With r2SCAN meta-GGA, we obtain for V2NbSi6 [No. 21] an absolute value of the nuclear quadrupole coupling constant of vanadium of 2.73 MHz and a highest zero-field quadrupole resonance frequency of the V nuclei of 0.537 MHz.
With r2SCAN meta-GGA, we obtain for InSc [No. 123] a C11 of 97.9 GPa, a C12 of 61.4 GPa, a C13 of 54.7 GPa, a C33 of 112 GPa, a C44 of 61.3 GPa and a C66 of 51.3 GPa.